Simulation summary

| crystal | symmetry | case | functional | remark | result |
|---|---|---|---|---|---|
| Cr2GaC | R-3m | (11-20) surface, 8.5 Å film | LDA | - | N(E) within ~0.2 eV of EF 1.036 states/eV per atom; spin polarization P close to the Fermi level 18.74 %; maximum spin magnetic moment on a single atom 2.127 Bohr magnetons |
| PdNb2Se6 | C2/m | neutral V_Se (site 3 of 3), periodic cell with 27 atoms | r2SCAN+rVV10 | - | N(E) within ~0.4 eV of EF 0.305 states/eV per atom |
| IrNi3 | P4/mmm | (1 1 0) face, 5.5-Å-thick slab | HISS | doubtful: the cells may be in different spin or electronic states, so their differences needn't come from the stated change | E_vac − EF 4.62 eV |
| TaNb2MoS8 | P-6m2 | Sb_Ta, 1 out of 4 | r2SCAN+D3(BJ) | doubtful: the run may have ended in a false, metastable or unconverged electronic or spin state | N(E) within ~0.4 eV of EF 0.469 states/eV per atom; spin polarization P close to the Fermi level -2.27 %; total spin moment per cell 0.578 Bohr magnetons; maximum spin magnetic moment on a single atom 0.102 Bohr magnetons |
| BaAg2SiSe4 | I-42m | - | LDA | - | calculated highest occupied to lowest unoccupied eigenvalue gap 0.098 eV |
| Cu4In4Se5S3 | Imm2 | - | PBEsol | - | enthalpy of mixing ΔH_mix from the P-4m2 end members CuInS2 and CuInSe2 5.767 meV atom⁻¹ |
| Sc3RhPt3 | R-3 | Fe_Rh (14-fold site), 1 out of 4 | PBEsol | - | substitution energy E_sub 1.28 eV |
| HfZrNb2N4 | P3m1 | (11-20) face, 7.6-Å-thick slab | HSE06 | - | calculated band-gap energy 0.00 eV |
| YGa6AlN8 | P-42m | neutral V_N (next to 3 Ga and 1 Y), periodic cell with 32 atoms | PBEsol | doubtful | total spin moment per cell 0.429 Bohr magnetons; maximum spin magnetic moment on a single atom 0.070 Bohr magnetons |
| GeSeTe | P3m1 | atomically thin sheet, 1L nanosheet | rev-vdW-DF2 | - | N(E) within ~0.2 eV of EF 0.684 states/eV per atom |
| ZrTaC2 | P3m1 | - | r2SCAN | - | cell parameter a 3.236 Å; c-axis length 15.88 Å |
| KLaGeSe4 | P21 | Cl_Se (site 4 of 4), 1 out of 16 | r2SCAN | - | cell parameter a 7.009 Å; b 7.144 Å; c-axis length 9.033 Å; mean separation between the doped site and its nearest neighbour (NN) 2.843 Å; relative variation of the volume per atom 0.642 % |
| Ti2PdNiSi4 | Pm | Zr_Ti (7-fold site), 1 out of 8 | HSE06 | doubtful: it includes the strain energy of another functional's geometry | substitution energy E_sub -0.38 eV |
| RbTiSe2 | C2/c | - | PBEsol | - | θD from the mean sound velocity 149.6 K |
| Ti3SiC | Pnma | (0 0 1) face, 17.6-Å-thick slab | N12 | - | N(E) within ~0.2 eV of EF 0.815 states/eV per atom |
| Co3Ni | P-6m2 | - | PBEsol | - | N(E) within ~0.4 eV of EF 1.014 states/eV per atom; spin polarization P close to the Fermi level -59.74 %; maximum spin magnetic moment on a single atom 1.622 Bohr magnetons |